{"compound": "monoclinic AuPt3(001) surface", "space_group": "C2/c", "system": "6.9 Å thick layer", "method": "DFT-PBEsol", "density of states within about 0.2 eV of the Fermi level [states/eV per atom]": 1.567}